DFT results

[ωB97X-D3(BJ)] transition state of the gas-phase protolysis Ti(N(CH3)2)3Cp + N2H4 → Ti(N(CH3)2)2(NH2NH)Cp + HN(CH3)2, singlet path: bond-breaking Ti···N distance = 2.27 Å, order of the breaking titanium-nitrogen bond from Mayer analysis = 0.53, bond-breaking H···N distance = 1.23 Å, order of the breaking hydrogen-nitrogen bond from Mayer analysis = 0.54, d(Ti–N) of the forming bond = 2.20 Å, Ti–N Mayer bond order (forming bond) = 0.70
[B3LYP-D4/C-PCM] first intermediate in the aqueous cleavage of the Ti-N bond of TiF3-NHTi(OH)3 (a cluster model of the oxidised surface of a nitride of Ti) by HO2⁻ (keeping its O-O bond), 3 further explicit waters, etchant at 1 mol/L, a path on which the metal first binds the new group; at this point: with the bond whole and a new group other than water on the metal: Ti–N(leaving group) distance = 2.121 Å